First-principles data

Task: estimate the r2SCAN+D3(BJ) result for C6H6N2O2Te (P-1).
Answer: volume per atom 11.4 Å3/atom

Task: estimate the TM result for Fe2B (I4/mcm) (+2.4% biaxial strain in the (001) plane, other dimensions held).
Answer: magnetic moment per atom 1.35 Bohr magnetons per atom
When unstrained Fe2B (Al2Cu type, I4/mcm) is measured, the saturation moment per atom is 1.28 μB (bulk magnetic measurements).